Calculated properties

We ran r²SCAN+SOC on the point defect Sn_As in Pb2AsI (space group #160) (1 in 7) and found that its N(E) within ~0.4 eV of EF is 0.163 states/eV per atom.

When calcium palladium aluminum silicide (CaPdAl2Si) (space group #42) is calculated with HSE06, the calculated energy band gap is 0.0 eV.

When shcherbinaite (V2O5) is calculated with DD-RSH-CAM, the calculated widest gap in the density of states around EF is 4.726 eV and the calculated energy gap between occupied and unoccupied states is 4.726 eV. In the lab, V2O5 (Pmmn) shows a band gap of 2.23 eV.

When the (001) surface of CrAl12 intermetallic (space group #204) (3.7 Å film) is calculated with LDA (remark: doubtful: it includes the strain energy of another functional's geometry), the γ_surf is 1.5 J m-2.

When a neutral S vacancy in Cu3AsS4 (space group P-43m) (32-atom cell) is calculated with r2SCAN, the average nearest-neighbor outward relaxation at the defect site is 0.392 Å and the maximum host-atom displacement is 0.596 Å.

When the point defect O_S (5-fold site) in Na2GeS3 (space group #14) (1 in 12) is calculated with r²SCAN+D3(BJ), the substitution energy is -1.1 eV.

We ran r2SCAN on the point defect Fe_Pd in PdAgZn2 intermetallic (space group #123) (1 in 8) and found that its N(E) within ~0.4 eV of EF is 0.311 states/eV per atom, its near-EF spin polarization is -2.50 %, its net μ_spin per cell is 2.367 Bohr magnetons and its largest local spin magnetic moment μ_spin is 2.686 Bohr magnetons.

When Mn10FeCoNi8 intermetallic (space group #87) is calculated with PET-OMat-S (machine-learned potential), the cell volume per atom is 12 Å^3/atom.

When the point defect Al_Ga (site 3 of 3) in Ca2Cu3ZnGa4 intermetallic (space group #115) (1 in 16) is calculated with PBEsol, the N(E) within ~0.4 eV of EF is 0.419 states/eV per atom.

We ran PBEsol on a (100) thin film of iridium boride (IrB) (about 8 Å thick) (remark: doubtful) and found that its N(E) within ~0.2 eV of EF is 0.495 states/eV per atom.

We ran optPBE-vdW on the point defect Br_S in UOS (space group #129) (1 in 8) and found that its net μ_spin per cell is 16.59 Bohr magnetons and its largest local spin magnetic moment μ_spin is 2.056 Bohr magnetons.

We ran r2SCAN on the point defect V_Au⁰ (site 4 of 5) in Au12Cu3Zn intermetallic (space group #123) (32-atom cell, from the pure elements) and found that its defect formation enthalpy ΔHf is 0.7 eV.

We ran r2SCAN on the (11-20) surface of PdAuBi6 intermetallic (space group #148) (10.5 Å film) and found that its N(E) within ~0.2 eV of EF is 0.398 states/eV per atom.

When the (001) surface of RhPt8Pd2 (space group C2/m) (17.8 Å film) is calculated with optPBE-vdW, the N(E) within ~0.2 eV of EF is 1.840 states/eV per atom.

We ran HSE06 on the (101) surface of WRh2 intermetallic (space group #141) (7.6 Å film) and found that its calculated energy band gap is 0.0 eV.

When the point defect Be_Ge in pyrite-type GeN2 (1 in 16) is calculated with r2SCAN, the cell parameter a is 4.668 Å, the ⟨d⟩ from the doped site to its 6 NNs is 1.980 Å and the relative change in volume per atom is -0.674 %.

When the (11-20) surface of RuTlF6 (space group R-3m) (11.5 Å film) is calculated with HSE06, the ionisation energy is 9.2 eV.

When La substituting for Y (3-fold site) in Y5Ir2Sb (space group I4/mcm) (10% La) is calculated with vdW-DF-cx, the N(E) within ~0.4 eV of EF is 0.882 states/eV per atom.

We ran PBEsol on CaMgAuIn (space group Cmc21) and found that its cell volume per atom is 23 Å^3/atom.

When zinc aluminum manganese sulfide (Zn2Al3MnS8) (space group #166) is calculated with PET-OMat-S (machine-learned potential), the cell volume per atom is 18 Å^3/atom.

We ran LDA on the point defect In_Na⁰ in potassium sodium indium iodide (KNaIn2I4) (space group #10) (32-atom cell, from the pure elements) and found that its defect formation enthalpy ΔHf is 1.7 eV.

When the point defect Na_In (7-fold site) in Pd3In7 intermetallic (space group #229) (1 in 28) is calculated with r²SCAN+D3(BJ), the substitution energy is 0.7 eV.

We ran r2SCAN on PdNi3 intermetallic (space group #166) and found that its heat of formation is 0.1 eV atom⁻¹.

We ran r2SCAN on indium gallium aluminum phosphide (In3GaAl3P7) (space group #8) and found that its cell parameter a is 6.923 Å, its lattice constant b is 3.997 Å and its cell parameter along the c axis is 23.04 Å.